Within PBEsol, La$_2$Rh$_2$AlSi (#99) is found to have a bulk modulus K of 74 GPa. stannite-type Cu2HgSnTe4 was studied in r2SCAN, where its bulk modulus K equals 50 GPa. CsFeF$_6$ (#166) was studied in PBEsol, where its bulk modulus K equals 13 GPa. AgBa$_2$TlI$_6$ (#146) was studied in PBEsol, where its bulk modulus K equals 18 GPa. LaGaSe$_2$ (#4) was studied in HSE06, where its bulk modulus K equals 54 GPa. Nb$_3$Zn$_2$In (#123) was studied in MACE-MPA-0 (machine-learned potential), where its bulk modulus K equals 151 GPa. NaCdP (#129) was studied in PET-OMAD-S (machine-learned potential), where its bulk modulus K equals 40 GPa. Within MACE-MPA-0 (machine-learned potential), Sc$_2$TiSnO$_7$ (#8) is found to have a bulk modulus K of 124 GPa. Cs4Cd2Se3S (Cm) was studied in PBEsol, where its bulk modulus K equals 20 GPa. Zn$_6$S$_4$SeTe (#156) was studied in Stillinger-Weber (force field), where its bulk modulus K equals 100 GPa. Within PET-OMat-S (machine-learned potential), SrPdAu$_4$ (#187) is found to have a bulk modulus K of 95 GPa. GaAlPSb (R3m) was studied in LDA, where its bulk modulus K equals 70 GPa. Within PET-OMat-S (machine-learned potential), HfPdNi (#107) is found to have a bulk modulus K of 154 GPa. BeZnS2 (P-4m2) was studied in PET-OMat-S (machine-learned potential), where its bulk modulus K equals 80 GPa. Au$_2$GaAlO$_4$ (#51) was studied in PET-OMAD-S (machine-learned potential), where its bulk modulus K equals 175 GPa. Pt4Zn6LiAu (I4/mmm) was studied in MACE-MPA-0 (machine-learned potential), where its bulk modulus K equals 120 GPa. Within PBEsol, Sr$_4$SeTe$_3$ (#65) is found to have a bulk modulus K of 38 GPa. Pt$_4$AsP$_6$N (#1) was studied in PET-OMAD-S (machine-learned potential), where its bulk modulus K equals 172 GPa. ZrTaTi2Ge2 (P4mm) was studied in PBEsol, where its bulk modulus K equals 158 GPa. Ga$_2$FeAsS$_3$ (#8) was studied in SevenNet-0 (machine-learned potential) (remark: not the ground state), where its bulk modulus K equals 25 GPa. TaNb$_2$Ru$_6$Pt$_3$ (#12) was studied in PBEsol, where its bulk modulus K equals 304 GPa. Within PBEsol, InScO$_2$ (#166) is found to have a bulk modulus K of 122 GPa. Within PBEsol, Y$_2$CoRh$_2$Ge (#12) is found to have a bulk modulus K of 149 GPa. ScZnNiIn (F-43m) was studied in PBEsol, where its bulk modulus K equals 110 GPa. Within r2SCAN, CdGeP$_2$ chalcopyrite is found to have a bulk modulus K of 74 GPa. Within PBEsol, TaSi4C5 (P3m1) is found to have a bulk modulus K of 216 GPa. Within PET-OMat-S (machine-learned potential), BaSrCa$_2$Pt (#123) is found to have a bulk modulus K of 22 GPa. Within PBEsol, Cs$_2$Ag$_2$HfS$_4$ (#21) is found to have a bulk modulus K of 27 GPa. Within PBEsol, BeInAlSe$_4$ (#82) is found to have a bulk modulus K of 43 GPa. FeCoAl$_2$ (#225) was studied in r2SCAN, where its bulk modulus K equals 199 GPa. HfTaAl$_4$ (#216) was studied in PET-MAD-S 1.6 (machine-learned potential), where its bulk modulus K equals 135 GPa. Within PET-MAD-S 1.6 (machine-learned potential), SrCaHgP2 (Cmc21) is found to have a bulk modulus K of 49 GPa.